Simulation summary

According to GGA-PBEsol, a lone S ad-atom on Cu(111) (remark: not checked against measurements) has an adatom binding energy relative to the free atom (negative = bound) of -4.782 eV.
According to r2SCAN+rVV10, a lone Cu ad-atom on Al(100) (remark: this method missed its lab check on metal adatoms) has an adatom binding energy relative to the free atom (negative = bound) of -3.930 eV.
At the GGA-PBEsol level, an individual ruthenium adatom on a two-monolayer pseudomorphic iridium film on Rh(111) (remark: the same calculation in r2SCAN+rVV10 missed its lab check on metal adatoms; functionals disagree on its spin; the added element's arrangement is assumed) shows an adatom binding energy relative to the free atom (negative = bound) of -5.704 eV.
At the RPBE level, a single Ru adatom on the Ta_0.75Au_0.25 top layer of Ta(110) (remark: the same calculation in r2SCAN+rVV10 missed its lab check on metal adatoms; the added element's arrangement is assumed) shows an adatom binding energy relative to the free atom (negative = bound) of -5.819 eV.
At the RPBE level, a single Cu adatom on the Mo_0.75Ga_0.25 top layer of Mo(110) (remark: the same calculation in r2SCAN+rVV10 missed its lab check on metal adatoms; the added element's arrangement is assumed) shows an adatom binding energy relative to the free atom (negative = bound) of -2.789 eV.
According to r2SCAN+rVV10, a single Co adatom on 1.5% biaxially tensile-strained Ru(0001) (remark: this method missed its lab check on metal adatoms) has an adatom binding energy relative to the free atom (negative = bound) of -4.111 eV.
At the r2SCAN+rVV10 level, a single adsorbed Ir atom on Ir(111) with N coadsorbed at 0.25 ML (remark: this method missed its lab check on metal adatoms; the added element's arrangement is assumed) shows an adatom binding energy relative to the free atom (negative = bound) of -5.961 eV.
According to GGA-PBEsol, a single Mo adatom on W(110) with Cu in a quarter of its top layer (remark: the same calculation in r2SCAN+rVV10 missed its lab check on metal adatoms; the added element's arrangement is assumed) has an adatom binding energy relative to the free atom (negative = bound) of -6.172 eV.
At the r2SCAN+rVV10 level, one Ir adatom on the Co(0001) surface biaxially compressed by 1.5% (remark: this method missed its lab check on metal adatoms) shows an adatom binding energy relative to the free atom (negative = bound) of -5.776 eV.
According to RPBE, a lone Ru ad-atom on Ag(111) (remark: the same calculation in r2SCAN+rVV10 missed its lab check on metal adatoms) has an adatom binding energy relative to the free atom (negative = bound) of -1.958 eV.
At the rev-vdW-DF2 level, a single indium adatom on a bare InP(110) surface (remark: the same calculation in r2SCAN+rVV10 missed its lab check on metal adatoms) shows an adatom binding energy relative to the free atom (negative = bound) of -1.979 eV.
According to r2SCAN+rVV10, one Pd atom adsorbed on Si(111) with each topmost Si atom capped by a single H (remark: this method missed its lab check on metal adatoms; it lies within the top layers, so is no ordinary adatom) has an adatom binding energy relative to the free atom (negative = bound) of -3.531 eV.
According to RPBE, a lone Mo ad-atom on Re(0001) (remark: the same calculation in r2SCAN+rVV10 missed its lab check on metal adatoms) has an adatom binding energy relative to the free atom (negative = bound) of -4.492 eV.
According to RPBE, an isolated Ag atom on TiN(111) capped with a complete layer of O on the lattice sites of the next N layer (remark: the same calculation in r2SCAN+rVV10 missed its lab check on metal adatoms; an idealized termination) has an adatom binding energy relative to the free atom (negative = bound) of -0.531 eV.
At the r2SCAN+rVV10 level, a lone Ru ad-atom on Pd(111) (remark: this method missed its lab check on metal adatoms; the slab's magnetism may be an artefact) shows an adatom binding energy relative to the free atom (negative = bound) of -4.270 eV.
According to r2SCAN+rVV10, a single molybdenum adatom on a bare GaN(10-10) surface (remark: this method missed its lab check on metal adatoms; the adatom is metastable, as it's lower once it enters or rearranges the surface) has an adatom binding energy relative to the free atom (negative = bound) of -2.613 eV.